Computed values

DD-PBE0 on HSE06 geometries predicts that Cr on Ti's site in rutile TiO2 [P42/mnm] (charge 0, spin 1, about C2 symmetry, nucleus: Ti with 6 O at 1.90 to 2.01 Å, 2.93 Å from the atom with the most spin, mean of 2 alike) (remark: hardly checked against measurements for such a metal) has a ⁴⁷Ti isotropic hyperfine coupling constant of -3.04 MHz and a ⁴⁷Ti anisotropic hyperfine coupling b (A∥ = a + 2b) of -0.24 MHz.